At the DFT (PBEsol) level, the (10-11) surface of rhombohedral LiSnAs in R-3m (d_slab = 10.8 Å) shows an E_vac − E_VBM of 3.80 eV.
At the DFT (PBEsol) level, monoclinic Pd3Se4 in C2/m shows a ΔH_f of -0.32 eV/atom.
At the r2SCAN meta-GGA level, an As_Se center in tetragonal Sr5Se4Te in I4/m (1 out of 16) shows a net magnetic moment of the simulation cell (spin only) of 1 μB and a max. atomic spin moment m_s of 0.600 μB.
According to DFT (PBEsol), a (110)-oriented slab of VO2 (t ≈ 13 Å, outermost O atoms replaced with Se) has a total magnetic moment per atom of 0.33 Bohr magnetons per atom.
At the DFT (PBEsol) level, a (100)-oriented slab of CaAl2Te4 (thickness ≈ 12 Å, indices referred to the ordered cell) shows a theoretical energy band gap of 1.64 eV.
According to DFT-LDA, a (10-10)-oriented slab of Be3N2 (t ≈ 7 Å, outermost Be atoms replaced with Zn) has a CBM depth below vacuum of 2.97 eV.
At the r²SCAN+SOC level, the (100) surface of tetragonal Pt4ZnAl3 in I4/mmm (d_slab = 8.0 Å) shows a theoretical energy band gap of 0.00 eV.
According to PET-OMat-S (machine-learned potential), FeCoPt4Ni4 in P4mm (remark: without LO-TO splitting) has an ω_max(Γ) of 260 cm^-1.
At the r²SCAN+rVV10 level, a neutral Mn vacancy in MnFePt2Ni4 in Pmm2 (32-atom cell, from the pure elements) (remark: doubtful: it includes the strain energy of another functional's geometry) shows a ΔE_f of 2.73 eV.
At the DFT (PBEsol) level, the (010) surface of KTl2Br3 in Immm (13.1 Å film) shows a theoretical energy band gap of 2.91 eV.
According to r²SCAN+rVV10, orthorhombic CoTeI in Pmmn has a density of states N(E) averaged over approximately E_F ± 0.4 eV of 0.381 states/eV per atom.
At the HSE06 hybrid DFT level, the (010) surface of orthorhombic CsH2I in Pmmn (d_slab = 11.1 Å) shows a CBM depth below vacuum of 0.89 eV.